Calculated properties

| crystal | symmetry | case | theory | remark | E_vac − E_CBM [eV] |
|---|---|---|---|---|---|
| (1 0 0)-oriented EuZnSbF surface | P4/nmm | 8.5 Å thick | HSE | - | 2.43 |
| PbO | P63mc | two-dimensional structure, 4L | LDA | doubtful | 2.81 |